## NiIn2SnO6 (space group R3)
r2SCAN+U and HSE06 results
maximum longitudinal piezoelectric stress coefficient: 0.85 C/m²
highest longitudinal piezoelectric charge constant d: 4.4 pC/N
largest piezoelectric shear constant d: 4.6 pC/N
absolute value of the hydrostatic piezoelectric modulus d_h: 3.0 pC/N
max. longitudinal piezo voltage constant g: 37.4 mV m/N
largest squared thickness coupling factor: 2.7 %